Simulation summary

- GaSbO$_3$ (Cc): r2SCAN meta-GGA mean Bader charge (Ga) 1.96 e, mean Bader charge (Sb) 1.99 e, mean Bader charge (O) -1.32 e
- HfNa$_2$Se$_2$S (C2/m): r2SCAN meta-GGA mean Bader charge (Na) 0.86 e, mean Bader charge (Hf) 2.20 e, mean Bader charge (Se) -1.29 e, mean Bader charge (S) -1.34 e
- ordered LaSe$_{0.25}$S$_{0.75}$ (Pm$\bar{3}$m): r²SCAN+rVV10 mean Bader charge (La) 1.57 e, mean Bader charge (Se) -1.54 e, mean Bader charge (S) -1.57 e
- Pd4In3Ga4 (Immm): r2SCAN meta-GGA mean Bader charge (Pd) -0.77 e, mean Bader charge (In) 0.57 e, mean Bader charge (Ga) 0.34 e
- Mg3MoPd12 (P4/mmm): r2SCAN meta-GGA mean Bader charge (Mg) 1.61 e, mean Bader charge (Mo) 1.09 e, mean Bader charge (Pd) -0.49 e
- YPbRbO$_3$ (P2$_1$/m): r²SCAN+rVV10 mean Bader charge (Rb) 0.82 e, mean Bader charge (Pb) 1.18 e, mean Bader charge (Y) 2.18 e, mean Bader charge (O) -1.39 e
- SnPbCl$_4$ (P2$_1$/c): r²SCAN+rVV10 mean Bader charge (Pb) 1.36 e, mean Bader charge (Sn) 1.38 e, mean Bader charge (Cl) -0.68 e
- Y4HfIn5 (P4/mmm): r2SCAN meta-GGA mean Bader charge (Y) 1.40 e, mean Bader charge (Hf) 0.82 e, mean Bader charge (In) -1.28 e
- Sn$_2$TiSc$_3$C$_2$ (P3m1): r2SCAN meta-GGA mean Bader charge (Sc) 1.62 e, mean Bader charge (Ti) 1.55 e, mean Bader charge (Sn) -1.01 e, mean Bader charge (C) -2.19 e
- Nb3Rh3Pd2 (Pmmm): r2SCAN meta-GGA mean Bader charge (Nb) 1.15 e, mean Bader charge (Rh) -0.66 e, mean Bader charge (Pd) -0.73 e
- Ga$_2$Ir$_4$CrSc (P4/mmm): r2SCAN meta-GGA mean Bader charge (Sc) 1.61 e, mean Bader charge (Cr) 1.11 e, mean Bader charge (Ir) -1.02 e, mean Bader charge (Ga) 0.68 e
- PbUO$_8$Se$_2$ (Pmc2$_1$): r2SCAN meta-GGA mean Bader charge (Pb) 1.54 e, mean Bader charge (U) 3.09 e, mean Bader charge (Se) 2.11 e, mean Bader charge (O) -1.11 e
- Cu3Se2 (R3m): r2SCAN meta-GGA mean Bader charge (Cu) 0.45 e, mean Bader charge (Se) -0.67 e
- Sn$_3$ScAg$_2$Se$_6$ (C2/m): r2SCAN meta-GGA mean Bader charge (Ag) 0.41 e, mean Bader charge (Sc) 1.78 e, mean Bader charge (Sn) 0.99 e, mean Bader charge (Se) -0.93 e
- La2SiC (P1): r2SCAN meta-GGA mean Bader charge (La) 1.42 e, mean Bader charge (Si) -1.80 e, mean Bader charge (C) -1.04 e
- Yb$_2$O$_2$Se (P$\bar{3}$m1): r2SCAN meta-GGA mean Bader charge (Yb) 2.00 e, mean Bader charge (O) -1.40 e, mean Bader charge (Se) -1.20 e
- Na2PbCeBr8 (P2/m): r²SCAN+rVV10 mean Bader charge (Na) 0.88 e, mean Bader charge (Pb) 1.23 e, mean Bader charge (Ce) 2.06 e, mean Bader charge (Br) -0.63 e
- NpBiNa$_2$Se$_4$ (P2/m): r²SCAN+rVV10 mean Bader charge (Na) 0.86 e, mean Bader charge (Bi) 1.19 e, mean Bader charge (Np) 1.79 e, mean Bader charge (Se) -1.17 e
- LaCaN (P4/nmm): r²SCAN+rVV10 mean Bader charge (Ca) 0.95 e, mean Bader charge (La) 0.93 e, mean Bader charge (N) -1.88 e
- ordered Cs$_{0.5}$Rb$_{0.5}$AtO$_3$ (Pm): r2SCAN meta-GGA mean Bader charge (Cs) 0.85 e, mean Bader charge (Rb) 0.87 e, mean Bader charge (At) 2.69 e, mean Bader charge (O) -1.18 e
- IrFeRbO$_6$ (C2): r²SCAN+U mean Bader charge (Rb) 0.92 e, mean Bader charge (Fe) 1.95 e, mean Bader charge (Ir) 2.41 e, mean Bader charge (O) -0.88 e
- V$_2$Nb$_4$C$_3$P$_3$ (C2/c): r2SCAN meta-GGA mean Bader charge (Nb) 1.58 e, mean Bader charge (V) 1.37 e, mean Bader charge (C) -1.82 e, mean Bader charge (P) -1.20 e
- Al$_5$MnZr (P4/mmm): r2SCAN meta-GGA mean Bader charge (Zr) 1.04 e, mean Bader charge (Mn) -2.73 e, mean Bader charge (Al) 0.34 e
- CrLiK$_2$Cl$_6$ (P$\bar{3}$m1): r²SCAN+U+rVV10 mean Bader charge (K) 0.89 e, mean Bader charge (Li) 0.90 e, mean Bader charge (Cr) 1.64 e, mean Bader charge (Cl) -0.72 e